Calculated properties

We ran r²SCAN on the (001) facet of rorisite (calcium chlorofluoride) (#129) and found that its ionization energy is 8.40 eV.

When chalcopyrite CuAlSe2 (I-42d) is calculated with an optimally tuned hybrid with spin-orbit coupling, the calculated E$_{gap}$ is 2.56 eV. Experimentally, CuAlSe2 (I-42d) has a band gap of 2.67 eV (direct).

When Y$_3$Co$_3$Cu (#63) is calculated with r²SCAN, the largest atomic magnetic moment is 1.47 μB, the volume magnetization μ$_{0M}$ is 0.00 T, the absolute DOS spin polarization at E$_F$ is 0.00 % and the lowest energy among non-FM spin configurations, referenced to FM is -45 meV per magnetic atom.

When a dilute Te dopant in fluorite-type cobalt disilicide is calculated with r²SCAN, the solution energy of Te is 1.93 eV, the E$_{sol}$(Te) at the solubility limit is 1.98 eV, the Te solute misfit volume ΔV is 10.5 Å3 and the E$_{bind}$(Te–vac) is 0.57 eV.

When AgAlTe2 (I-42d) is calculated with HSE06, the calculated E$_{gap}$ is 2.12 eV. Measurements on AgAlTe2 (I-42d) find a band gap of 2.2 eV (chalcopyrite).

We ran r²SCAN on the (114) surface of Pd5Au2Sb (I4/mmm) and found that its E$_{surf}$ is 1.14 J/m2.

We ran r²SCAN on ThRu$_2$Ge$_2$ (#139) and found that its total magnetic moment per atom is 0.00 μB/atom.

We ran r2SCAN+rVV10 on Rb$_3$Pt$_2$Hg$_7$ (#139) and found that its volume is 32.9 Å³ per atom.

We ran r²SCAN on Sr$_2$ZnAl$_3$ (#8) and found that its total magnetic moment per atom is 0.00 μB/atom.

We ran r²SCAN on Ti2Mn4Al3 (I4/mmm) and found that its largest atomic magnetic moment is 3.28 μB, its volume magnetization μ$_{0M}$ is 0.00 T, its absolute DOS spin polarization at E$_F$ is 0.00 % and its lowest energy among non-FM spin configurations, referenced to FM is -69 meV per magnetic atom.

We ran r²SCAN on DyHf$_4$N$_6$ (#12) and found that its modulus of rigidity is 143 GPa and its Young's modulus is 350 GPa.

We ran r²SCAN on the (001) facet of Zr$_3$Ge (#86) and found that its E$_{surf}$ is 1.78 J/m2.

When CuCdAsO$_4$ (#63) is calculated with r²SCAN, the self-trapping energy E$_{ST}$ of a hole is 0.179 eV and the depth of the hole polaron level is 0.48 eV.

When AgAl31O48 (R3) is calculated with r²SCAN, the modulus of rigidity is 157 GPa and the Young's modulus is 390 GPa.

We ran r2SCAN0 on Y$_{16}$Al$_{15}$SiO$_{48}$ (#2) and found that its volume is 9.9 Å³ per atom.

When wurtzite-stannite CZGeS is calculated with a search for surface states (r2SCAN), the calculated E$_g$(surface, semilocal) is 0.92 eV.

We ran r²SCAN on the (104) facet of Sc$_3$Ir$_4$Zn (#123) and found that its electron work function is 4.29 eV.

We ran evGW0 from r2SCAN on orthorhombic perovskite yttrium orthoscandate and found that its E$_g$^dir (evGW₀) is 7.56 eV.

We ran r²SCAN on PrAgAl (#44) and found that its D$_{calc}$ is 6.50 g/cm3, its energy relative to competing phases is -16 meV atom⁻¹ and its total density of states (TDOS) at E$_F$ is 0.59 per eV per atom.

When Ti$_8$ON$_3$ (#12) is calculated with PBEsol, the total magnetic moment per atom is 0.00 μB/atom.

When the (331) facet of Zr$_6$Ru$_7$Ga$_{16}$ (#225) is calculated with r²SCAN, the E$_{surf}$ is 1.61 J/m2.

When Ba2HfS4 (I4/mmm) is calculated with HSE06, the calculated E$_g$ (direct) is 1.78 eV and the calculated fundamental gap including spin–orbit effects is 1.62 eV.

We ran r²SCAN on Ni$_5$Pd (#65) and found that its elongation of the equilibrium crystal shape is 1, its equilibrium crystal shape (ECS) flatness is 1.04, its average surface energy γ$_{avg}$ of the Wulff particle is 1.99 J/m2, its formation energy E$_f$ of 5 nm NPs is 0.210 eV/atom and its sphericity (Wulff construction) is 0.92.

When ZrGeTe$_3$ (#62) is calculated with r2SCAN+rVV10, the modulus of rigidity is 14 GPa and the Young's modulus is 35 GPa.